First-principles data

With PBEsol, we obtain for AgH4Li3Se4 [P2] a hole mass (harmonic mean over directions) of 0.648 m_e. With HSE06, we obtain for LiLa2AuO2TeS [Pm] (2 + 2 superlattice) a hole mass (harmonic mean over directions) of 0.511 m_e. With r2SCAN, we obtain for BaO6SrTi2 [Pmm2] (2 + 2 superlattice) (remark: doubtful) a hole mass (harmonic mean over directions) of 1.325 m_e. With HSE06, we obtain for O4SnZr [Cmmm] (1 + 1 superlattice) a hole mass (harmonic mean over directions) of 1.633 m_e.